Calculated properties

DFT-r2SCAN gives the manganese nickel silicide Mn2NiSi6 [No. 47] a D_calc of 4.90 g/cc, a decomposition energy (negative if stable) of 49 meV/atom, an E_coh of 4.56 eV atom⁻¹ and a total density of states (TDOS) at EF of 0.21 per eV per atom.
r2SCAN+U gives the rubidium chromium oxide RbCrO2 [No. 166] a D_calc of 5.40 g/cc and a decomposition energy (negative if stable) of 22 meV/atom.
DFT-r2SCAN gives CoNi2H2 [Immm] a D_calc of 8.07 g/cc, an E_coh of 3.68 eV atom⁻¹ and a total density of states (TDOS) at EF of 0.505 per eV per atom.
r2SCAN+rVV10 gives the sodium strontium gadolinium telluride NaSr2GdTe4 [No. 139] a D_calc of 5.22 g/cc, a decomposition energy (negative if stable) of 41 meV/atom and an E_coh of 4.17 eV atom⁻¹.